DFT (r2SCAN) predicts that orthorhombic Pt2ZrGe (Cmcm) has a states at Fermi level with spin-orbit coupling of 0.42 per eV per atom.

DFT (r2SCAN) predicts that tetragonal Sc2NiPt9 (P4/mmm) has a states at Fermi level with spin-orbit coupling of 0.87 per eV per atom and a cohesive energy with spin-orbit coupling of 5.64 eV/atom.

DFT (r2SCAN) predicts that AcAg2HgF8 (P-1) has a states at Fermi level with spin-orbit coupling of 0.65 per eV per atom.

DFT (r2SCAN) predicts that rhombohedral Y8PtP3Se4 (R-3m) has a states at Fermi level with spin-orbit coupling of 0.47 per eV per atom.

DFT (r2SCAN) gives tetragonal CrPd12Pt3 (P4/mmm) a states at Fermi level with spin-orbit coupling of 1.36 per eV per atom.

DFT (r2SCAN) predicts that orthorhombic TaNi2Ir (Amm2) has a states at Fermi level with spin-orbit coupling of 0.28 per eV per atom and a cohesive energy with spin-orbit coupling of 6.24 eV/atom.

DFT (r2SCAN) gives Ir2Cu3 (R-3m) a states at Fermi level with spin-orbit coupling of 0.77 per eV per atom and a cohesive energy with spin-orbit coupling of 4.84 eV/atom.

DFT (r2SCAN) predicts that tetragonal La2Pt4CuSi3 (P-4m2) has a states at Fermi level with spin-orbit coupling of 0.43 per eV per atom and a cohesive energy with spin-orbit coupling of 5.68 eV/atom.

DFT (r2SCAN) predicts that orthorhombic Ba8PtAu3 (C222) has a states at Fermi level with spin-orbit coupling of 0.73 per eV per atom.

DFT (r2SCAN) predicts that tetragonal ZrPt2Si2 (P4/nmm) has a states at Fermi level with spin-orbit coupling of 0.42 per eV per atom and a cohesive energy with spin-orbit coupling of 5.99 eV/atom.

DFT (r2SCAN) predicts that orthorhombic Ti2TaRh5 (Pbam) has a states at Fermi level with spin-orbit coupling of 0.33 per eV per atom and a cohesive energy with spin-orbit coupling of 6.13 eV/atom.

DFT (r2SCAN) predicts that tetragonal Mg5Rh4Pt (P4/mmm) has a states at Fermi level with spin-orbit coupling of 0.39 per eV per atom and a cohesive energy with spin-orbit coupling of 4.03 eV/atom.

DFT (r2SCAN) predicts that La12Rh6Sn (Im-3) has a states at Fermi level with spin-orbit coupling of 0.68 per eV per atom.

DFT (r2SCAN) gives monoclinic Li2SbSe3 (C2/m) a states at Fermi level with spin-orbit coupling of 0.28 per eV per atom.

DFT (r2SCAN) gives orthorhombic TiTaMo4 (Cmmm) a states at Fermi level with spin-orbit coupling of 0.53 per eV per atom.

DFT (r2SCAN) predicts that hexagonal BaMg2Pt3 (P6/mmm) has a states at Fermi level with spin-orbit coupling of 0.40 per eV per atom.

DFT (r2SCAN) gives Pt2CuGa3 (R-3c) a states at Fermi level with spin-orbit coupling of 0.31 per eV per atom.

DFT (r2SCAN) predicts that tetragonal CoPt4 (I4/mmm) has a states at Fermi level with spin-orbit coupling of 0.95 per eV per atom and a cohesive energy with spin-orbit coupling of 5.12 eV/atom.

r2SCAN+rVV10 predicts that CaHfSb2 (R3m) has a states at Fermi level with spin-orbit coupling of 0.23 per eV per atom.

r2SCAN+rVV10 gives monoclinic La6Bi3SbSe2 (C2/m) a states at Fermi level with spin-orbit coupling of 0.39 per eV per atom.

DFT (r2SCAN) gives tetragonal Y5Ir4Zn (P4/mmm) a states at Fermi level with spin-orbit coupling of 0.32 per eV per atom and a cohesive energy with spin-orbit coupling of 5.51 eV/atom.

DFT (r2SCAN) gives Sr2Ni3RhSn4 (P-4m2) a states at Fermi level with spin-orbit coupling of 0.64 per eV per atom.

r2SCAN+rVV10 gives monoclinic La4Sb2AsS (P2/m) a states at Fermi level with spin-orbit coupling of 0.29 per eV per atom.

DFT (r2SCAN) gives La2Ag3ZnSn4 (P-4m2) a states at Fermi level with spin-orbit coupling of 0.28 per eV per atom.